Computed values

[r2SCAN+rVV10] bilayer of GaSe-type Ga2SeTe (Te-Ga-Ga-Se from the bottom) on GaSe-type Ga2SeTe (Se-Ga-Ga-Te from the bottom) with its upper layer shifted 1/6 of the cell's long diagonal from AbbA AbbA stacking, sites lettered from the bottom, anions in capitals, AbbA BccB is at 1/3 (remark: not checked against measurements): relative energy with respect to AbbA BccB stacking = 45.43 meV per unit cell, interlayer distance between facing atomic planes = 4.001 Å, potential step (top vacuum minus bottom vacuum) = -4.3 mV
[HSE06-D3(BJ) on r2SCAN+rVV10 geometries] midpoint structure between the AbbA BccB and AbbA CaaC registries of R-stacked bilayer GaSe, biaxial strain of -2%, stacking sequence read from the bottom up, capital letters denote anions (remark: not checked against measurements; sensitive to the layer spacing, which this method didn't relax): relative energy with respect to AbbA BccB stacking = 19.22 meV per unit cell